At the r2SCAN+rVV10 level, a surface Mo atom (bonded to 10 Mo, and to O of the adsorbate; level with the adsorbate-free surface's top heavy atom; one of 3 alike) beside intact adsorbed HCOOH on Mo(110) (clean surface) (surface coverage 0.89 nm⁻²) shows a Mo-Mo bond length (min) of 2.66 Å, a max. Mo-Mo bond distance of 3.30 Å and a substrate–adsorbate bond distance d(Mo–O) of 2.13 Å.